Relaxed structures from a DFT study of N on O's site next to Na on Mg's site in MgO (Fm-3m)

They can include metastable forms, forms that only their symmetry keeps from distorting, and reference structures, such as a clean host or a free molecule. Many lattices were held, and may come from another functional. Learned potentials proposed many of the starting structures, and made any amorphous part.

A supercell with the defect (79 Mg, 1 N, 1 Na and 79 O atoms, charge +1, net moment 1 μB), relaxed in HSE06:
160
Lattice="4.2038 8.4076 -8.4076 8.4076 8.4076 4.2038 8.4076 -8.4076 4.2038" pbc="T T T"
Mg 4.216 6.284 -6.336
O 6.309 6.305 -6.294
Mg 6.328 8.404 -6.331
O 8.408 12.605 -6.302
O 8.404 2.099 -4.211
Mg 10.496 2.123 -4.238
Mg 4.223 4.166 -4.206
O 6.313 4.191 -4.208
Mg 8.421 4.199 -4.212
O 10.507 4.214 -4.233
O 4.21 6.245 -4.204
Mg 6.377 6.244 -4.205
O 8.429 6.3 -4.21
Mg 10.529 6.305 -4.214
O 6.375 8.397 -4.202
Mg 8.449 8.387 -4.202
O 10.53 8.402 -4.218
Mg 12.618 8.405 -4.192
O 8.461 10.494 -4.198
Mg 10.521 10.506 -4.196
O 12.602 10.507 -4.199
O 10.51 12.624 -4.188
Mg 12.607 12.616 -4.204
O 12.607 14.714 -4.205
Mg 10.55 0.048 -2.174
Mg 12.584 2.106 -2.232
O 12.601 4.166 -2.205
O 12.642 -0.017 -2.13
O 2.1 2.1 -2.107
Mg 4.197 2.096 -2.103
O 6.294 2.1 -2.103
Mg 8.376 2.119 -2.136
O 10.479 2.137 -2.139
O 14.667 2.09 -2.05
O 4.198 4.201 -2.102
Mg 6.296 4.202 -2.105
O 8.384 4.211 -2.115
Mg 10.513 4.236 -2.121
Mg 14.687 4.198 -2.077
O 6.303 6.307 -2.112
Mg 8.416 6.311 -2.099
O 10.513 6.312 -2.114
Mg 12.612 6.288 -2.075
O 14.711 6.296 -2.092
Mg 16.807 6.299 -2.086
Mg 6.328 8.404 -2.074
O 8.414 8.412 -2.104
Mg 10.523 8.401 -2.098
O 12.617 8.414 -2.11
Mg 14.709 8.401 -2.086
O 16.814 8.401 -2.092
Mg 8.432 10.507 -2.09
O 10.516 10.504 -2.1
Mg 12.61 10.501 -2.099
O 14.708 10.51 -2.095
Mg 16.81 10.507 -2.096
Mg 10.515 12.59 -2.107
O 12.604 12.609 -2.099
Mg 14.714 12.607 -2.102
O 8.453 0.019 -2.05
Mg 10.532 -2.255 -0.002
Mg 6.283 -2.113 -0.009
O 8.466 -2.042 -0.005
Mg 12.856 -0.246 0.001
O 2.106 0.005 -0.002
Mg 4.192 -0.006 -0.01
O 6.266 0 -0.004
Mg 8.248 0.025 -0.006
O 10.982 0.486 -0.001
N 12.008 1.53 0.001
Mg 2.102 2.104 -0.016
O 4.186 2.107 0.011
Mg 6.263 2.123 -0.002
O 8.321 2.097 -0.003
Mg 14.882 2.097 0.004
Mg 10.23 2.365 -0.003
Mg 4.19 4.208 0.012
O 6.279 4.218 -0.001
Na 12.572 4.173 0
O 14.803 4.152 0.008
Mg 16.836 4.219 0.01
Mg 8.325 4.286 -0.001
O 10.346 4.28 -0.001
Mg 6.29 6.323 0.008
O 8.373 6.339 -0.003
Mg 10.521 6.313 0.001
Mg 14.688 6.283 0.008
O 16.828 6.317 0.021
Mg 18.919 6.315 -0.004
O 12.612 6.404 0.005
Mg 8.41 8.407 0.003
O 10.498 8.417 -0.001
Mg 12.611 8.414 0
O 14.733 8.414 0.013
Mg 16.813 8.405 -0.002
O 18.923 8.416 -0.006
Mg 10.511 10.493 0
O 12.614 10.505 0
Mg 14.712 10.502 -0.005
O 10.512 12.576 0
O 10.529 -2.052 2.044
O 8.455 0.022 2.044
O 4.206 -4.2 2.102
Mg 6.311 -4.195 2.093
O 8.422 -4.189 2.082
Mg 10.514 -4.225 2.106
Mg 4.213 -2.102 2.095
O 6.322 -2.088 2.083
Mg 8.425 -2.082 2.088
Mg 12.619 -2.123 2.133
O 4.205 0.006 2.101
Mg 6.291 0.003 2.105
O 12.64 -0.018 2.132
Mg 4.219 2.107 2.099
O 6.301 2.101 2.104
Mg 8.377 2.12 2.131
O 10.477 2.136 2.138
O 14.67 2.089 2.056
Mg 6.293 4.214 2.112
O 8.378 4.212 2.111
Mg 10.507 4.235 2.118
Mg 14.69 4.199 2.084
O 16.832 4.206 2.12
O 6.296 6.311 2.107
Mg 8.403 6.311 2.099
O 10.504 6.311 2.111
Mg 12.604 6.286 2.079
O 14.72 6.306 2.11
Mg 16.824 6.316 2.107
O 8.407 8.407 2.098
Mg 10.515 8.403 2.094
O 12.607 8.417 2.111
Mg 14.684 8.405 2.086
Mg 10.549 0.047 2.174
Mg 12.582 2.105 2.231
O 12.599 4.163 2.202
O 18.937 6.356 2.157
O 8.408 -6.318 4.163
Mg 8.41 -4.189 4.174
O 10.515 -4.202 4.189
O 8.424 -2.087 4.179
Mg 10.506 -2.103 4.219
O 12.601 -2.103 4.212
O 10.513 0.004 4.214
Mg 12.619 -0.012 4.239
O 14.711 0.01 4.209
Mg 10.488 2.121 4.238
O 12.606 2.088 4.242
Mg 14.713 2.105 4.218
O 16.803 2.1 4.195
O 10.492 4.212 4.227
Mg 12.604 4.212 4.227
O 14.729 4.206 4.206
Mg 16.806 4.188 4.199
Mg 10.514 6.304 4.202
O 12.607 6.309 4.21
Mg 8.424 8.395 4.173
Mg 14.714 0.002 6.307
O 14.714 2.107 6.3
Mg 16.816 2.096 6.293
